Simulation summary

formula & space group & case & functional & result \\
\hline
monoclinic ZrO2 & P21/c & -1.5% biaxial strain in the (010) plane, other dimensions held & PBE & mean distance to the nearest neighbour 2.087 Å; shortest distance from O to its first shell of neighbours 2.057 Å; longest distance from O to its first shell of neighbours 2.250 Å \\
T′-samarium cuprate & - & at the lattice parameters of Pr$_{2}$CuO$_{4}$ & PBEsol & mean distance to the nearest neighbour 2.150 Å; mean distance from the Sm site to its 8 nearest neighbours 2.451 Å \\
ScGaO$_{3}$ & R3c & at the lattice parameters of ScAlO$_{3}$ & PBE & mean distance to the nearest neighbour 1.931 Å; mean distance from the Ga site to its 6 nearest neighbours 1.978 Å \\
Ti2AgIn & P4mm & +2% uniaxial strain along [100], other dimensions held & LDA & mean distance to the nearest neighbour 2.795 Å; shortest distance from Ti to its first shell of neighbours 2.741 Å \\